Simulation summary

compound  space group  theory  bulk elastic modulus [GPa]
Ag4CrF7  P21  r²SCAN  53
Ca2Cd15Al2Si6O32  P-1  r²SCAN  114
ThMn7Pt24  No. 221  r²SCAN  217
MnCoB8  No. 10  r²SCAN  272
ZrNiSb  Pnma  r²SCAN  145
CoFeN2  No. 122  r²SCAN  146
Al6O  No. 156  r2SCAN+rVV10  105
Ni2Cu2Be3Si  No. 224  r²SCAN  184
tungsten digermanide (WGe2)  No. 139  r²SCAN  191
CsNi16Al10Te2  No. 123  r²SCAN  92
KRu4Rh4Ga6Bi2  No. 123  r²SCAN  66
Hf6Pd7Al16  No. 225  r²SCAN  143